N2(ads) → 2 N(ads) on Ru(0001) covered with 9.8 NH nm⁻², 1.02 nm² cell
functional: harmonic transition-state theory on r2SCAN+rVV10//rev-vdW-DF2
remark: the same calculation in rev-vdW-DF2 missed its lab check on clean surfaces' barriers; the barrier may be too high, as the path starts above the reactants' lowest state; the layer rearranges into a higher form than its reference, and a lower one may exist
300 °C reverse rate constant per site at unit coverages, log10(k/s⁻¹): -5.6
log₁₀ of the reaction probability per gas-surface collision at 300 °C, without blocking by the layer: -20.9

amorphous Al2O3 with 7.2 OH/nm², reaction O-H* + Si2H6 → O-SiH3* + SiH4, 1.11 nm² cell
functional: r2SCAN+rVV10
remark: this method missed its lab check on barriers; one patch of a glass that a learned potential made; other bonds change too; the slab has a lower form
ΔE_TS (vs. separated reactants): 0.31 eV

gas-phase dissociative electron attachment e⁻ + ZnMe(nBu) → Zn(nBu) + CH3⁻
functional: CCSD(T)//ωB97X-D3(BJ)
remark: not checked against measurements
thermodynamic energy threshold E_thr at 0 K: 3.12 eV

bare Rh(111), Cl atom (in Cl5W; bonded to W) of reacted WCl6 (split into Cl5W (on Rh) and Cl (on Rh)), coverage 1.01 per nm²
functional: r2SCAN on r2SCAN+rVV10 geometries
remark: other products may be lower
ground-state QTAIM charge of Cl: -0.51 e

rhombohedral IGZO in R3m, titanium incorporated on the indium sublattice (Ti(In)), in the growth that favours it most, with chemical potentials relative to the elements of -3.92 eV for Ti and -0.02 eV for In
functional: r2SCAN with HSE06 band edges + a polaron self-interaction correction
remark: not checked against measurements
ΔE_f(q = 0) with the Fermi energy at the VBM: 0.60 eV

β-Si3N4(0001) with surface densities of 6.0 nm⁻² for NH2 and 6.0 nm⁻² for NH, band of the N-Si stretch of SiH3 bonded to N (mixed with the Si-N stretch of NH bonded to two Si; one mode per cell) at the reacting site after the step N-H* + SiH3(NiPr2) → N-SiH3* + HNiPr2, 1.5 nm² cell
functional: rev-vdW-DF2
remark: such values missed their lab check in r2SCAN+rVV10; the product may have lower forms
vibrational frequency in the harmonic approximation: 933 cm^-1

O vacancy in a stack of monoclinic HfO2(010) sandwiched between TiN(001) electrodes, 9.9 Å from the electrode's outer plane at interface 2, in the monoclinic HfO2, at a site bonded to 3 Hf, 9.4×10¹³ per cm²
functional: HSE06
remark: one site in one model; not checked against measurements
E_f at the electrode's E_F (O2 molecule reference): 6.52 eV
gettering energy of this site's O into the electrode on an inner N site, the N moving towards the interface or into it (negative if exothermic): 6.88 eV
gettering energy of this site's O at pre-existing N vacancies in the electrode (negative = favorable): 2.51 eV
O transfer energy from this site to the nearer interface (negative = favourable): 0.72 eV

o-hafnium dioxide in Pca2_1, oxygen-vacancy-assisted migration of oxygen-site nitrogen, path: the lowest for long-range travel along one line, charge -1
functional: HSE06
remark: a change of spin could lower the barrier; not checked against measurements
migration energy ΔE_m: 2.83 eV

Ir(111), with a quarter layer of O in fcc hollows (2×2), surface Ir atom (bonded to 9 Ir, and to F of the adsorbate; 1.3 Å below the adsorbate-free surface's top heavy atom) beside intact adsorbed hexafluorobutadiene, coverage 0.98 per nm²
functional: PBEsol ΔSCF on r2SCAN+rVV10 geometries
remark: its lab check passed, but had no case like this; at best metastable, as a reacted form is lower; a bond of the surface opens
Ir 4f7/2 core-level binding energy relative to E_F (calibrated against one experimental peak): 60.58 eV
XPS chemical shift of Ir 4f7/2 from the substrate component: -0.23 eV

Si(001)-(2×1) with SB steps having rebonded edges and H passivation away from the reaction site, reaction NH3(g) → NH2* + H* (dissociative adsorption) at the two atoms of the upper terrace's last dimer (bare Si and bare Si), 4.73 nm² cell
functional: r2SCAN+rVV10
remark: this method missed its lab check on barriers
E_a (relative to the adsorbed state): 0.72 eV
relative energy of the transition state (zero = separated reactants): -0.52 eV
reverse activation energy: 1.80 eV

the gas-phase dissociation As(NCO)3 → As(NCO)2 + NCO
functional: PBE0-D3(BJ)//ωB97X-D3(BJ)
remark: not checked against measurements
BDE at 0 K: 3.24 eV

Si-terminated MoSi2(10-11) slab (hexagonal bulk structure) with SiH3N(CH3)2 adsorbed
functional: detailed balance with unit sticking on optB88-vdW//rev-vdW-DF2
remark: the same calculation in rev-vdW-DF2 missed its lab check on binding energies
desorption rate constant at 200 °C, log10(k/s⁻¹): 10.1
desorption rate constant at 300 °C, log10(k/s⁻¹): 11.3
desorption rate constant at 400 °C, log10(k/s⁻¹): 12.1

anatase TiO2 co-doped with 1 N and 1 F on O sites per 16 formula units, lowest arrangement found, stress-free, space group Pmm2, the ideal anatase cell's axes a ≤ b
functional: PBEsol
remark: the same calculation in PBEsol on the r2SCAN+rVV10 structure missed its lab check
high-frequency dielectric constant along a: 6.81
bb component of the electronic dielectric tensor: 6.78
ε_∞ along c: 6.29

non-crystalline In-Ga oxide of metal composition In:Ga = 1:1, O atom (bonded to 4 In; to 3 In and 1 Ga without the defect; 3.38 Å from the defect) at interstitial H (charge -1; as a hydroxyl; nearest metals Ga at 2.4 Å, In at 2.6 Å, In at 2.7 Å, Ga at 2.8 Å and Ga at 2.9 Å)
functional: LAK on r2SCAN geometries
remark: such values missed their lab check; a learned potential made the glass; the structure isn't a minimum in HSE06; metals trap two of the electrons, and in HSE06 such forms are almost never as stable as charge +1; includes a lasting rearrangement of the glass; the sign means little, as η is near 1
¹⁷O NMR quadrupolar coupling parameter C_Q: -2.47 MHz

AsMe3 adsorbed on α-cristobalite SiO2(101) with 4.9 single silanols per nm², coverage 0.61 per nm², intact
functional: r2SCAN+rVV10
remark: this method missed its lab check
adsorption energy, negative when adsorption is favourable: -0.57 eV

bond scission in a free TaCl3(NH2) molecule to form TaCl3 and NH2
functional: CCSD(T)//ωB97X-D3(BJ)
remark: not checked against measurements; a ground state's spin is unsure
BDE at 0 K: 4.00 eV